DFT results

Compound; Symmetry; Functional; Calculated widest band gap in the vicinity of the Fermi level [eV]; Calculated occupied-unoccupied gap [eV]
orthorhombic disilver trioxide; Fdd2; DFT-HSE06; 1.858; 1.858